crystal & symmetry & case & theory & strain energy Es [meV atom⁻¹] & avg. in-plane stress (+ = tension) [GPa] \\
\hline
Be3 Se4 Zn1 & P-43m & +1.5% (110) biaxial strain, out-of-plane dimension fixed & PET-MAD-S 1.6 (machine-learned potential) & 4.612 & 2.561 \\